Simulation summary

| crystal | system | method | remark | result |
|---|---|---|---|---|
| O3* dissociation to O2* + O* on O/Ru(0001) with an initial coverage of 9.8 O atoms/nm² | 1.02 nm² cell | harmonic transition-state theory on rev-vdW-DF2 | this method missed its lab check on clean surfaces' barriers; an adsorbed state may be short-lived; it may split as it lands; no saddle was found on the path | log10 k_f(200 °C) in s⁻¹ 13.0; log10 k_f(300 °C) in s⁻¹ 13.1; log10 k_f(400 °C) in s⁻¹ 13.1 |
| the reaction cyclo[CH2CH2CHCHCH]* → CpH* + H* on Mo(111) | - | harmonic transition-state theory on r2SCAN+rVV10//rev-vdW-DF2 | the same calculation in rev-vdW-DF2 missed its lab check on barriers | log10 k_f(200 °C) in s⁻¹ 11.7; log10 k_f(300 °C) in s⁻¹ 12.0; log10 k_f(400 °C) in s⁻¹ 12.2; log10 of the reverse rate constant in s⁻¹ at 300 °C, per site at unit coverages 7.7 |